At the DFT-HSE06 level, the (11-20) face of trigonal Nb₄W₂Mo₃ (P-3m1) (4.5 Å thick film) shows a work function φ of 4.47 eV. According to DFT-r2SCAN, tetragonal Hf₂RuZn (P4/mmm) has an average DOS within approximately ±0.2 eV of the Fermi level of 0.319 states/eV per atom. At the DFT-HSE06 level, tetragonal Ta₃Mn (P4/mmm) (remark: doubtful: it includes the strain energy of another functional's geometry) shows an E_f of 0.23 eV/atom. According to rev-vdW-DF2, a (101) surface slab of PtIn₂ (ca. 11 Å thick, outermost indium exchanged for cadmium) has a work function φ of 4.49 eV. According to DFT-PBEsol, BaRuIrAs2 (I-4m2) (remark: without LO-TO splitting) has a maximum zone-center phonon frequency (no LO-TO splitting) of 264 cm⁻¹. According to DFT-PBEsol, Se(O) in a sheet of Ge₂O₃ (substitution level 1/18) has an energy of substitution of 3.27 eV. At the DFT-r2SCAN level, tetragonal Zr₅IrGa₂ (I4/mmm) shows a volume per atom of 19.2 Å³ per atom. At the DFT-r2SCAN level, the (100) face of orthorhombic Zr₂IrPtSi₂ (Pmn2₁) (5.8 Å thick film) shows a work function φ of 4.39 eV. At the MS-PBEl level, the (001) surface of HfTi2Sb (Cmcm) (3.9 Å film) shows a work function φ of 3.85 eV. According to vdW-DF-C09, the (001) face of orthorhombic Lu₂Pt (Pnma) (12.7 Å thick film) has an average DOS within approximately ±0.2 eV of the Fermi level of 0.972 states/eV per atom. At the r²SCAN+D3(BJ)-ATM level, S(I) (next to 3 Mg) in triclinic Mg₂VI₆ (P-1) (substitution level 1/24) shows a total spin moment per cell of 11 μ_B and a maximum site-projected spin moment of 2.680 μ_B. At the DFT-PBEsol level, a (110) surface slab of NbNi₂Sn (ca. 11 Å thick, outermost tin exchanged for lead) shows a mean nearest-neighbour distance of 2.569 Å, a vertical distance between the top and bottom atoms of 9.754 Å and a separation between a replacement atom and the closest atom in the rest of the thin film of 2.869 Å. According to DFT-r2SCAN, neutral Cᵢ in tetragonal LaCoBC (P4/nmm) (calculated in a cell of 32 atoms) has an average DOS within approximately ±0.4 eV of the Fermi level of 0.561 states/eV per atom, a spin polarisation in the vicinity of the Fermi level of -54.79 %, a total spin moment per cell of 6.167 μ_B and a maximum site-projected spin moment of 0.996 μ_B. As measured, Cr23C6 (Fm-3m) has a formation enthalpy of -328.4 kJ/mol (cubic, 298 K). At the WC level, Cr23C6 (Fm-3m) (remark: doubtful: it includes the strain energy of another functional's geometry) shows an E_f of -0.13 eV/atom. According to DFT-r2SCAN, CsPdTe (C2/m) has a lattice parameter a of 14.35 Å, a b-axis lattice constant of 4.677 Å and a length of lattice vector c of 6.880 Å. At the DFT-r2SCAN level, the (110) surface of Hf3ZnO (Cmcm) (9.6 Å film) shows an average DOS within approximately ±0.2 eV of the Fermi level of 0.846 states/eV per atom.